Calculated properties

ordered VSe0.75S1.25 (space group Cm) by MACE-MPA-0 (machine-learned potential) (remark: doubtful: it includes the strain energy of another functional's geometry) → ΔH_mix relative to VSe2 (P-3m1) and VS2 (P-3m1) 0.093 meV atom⁻¹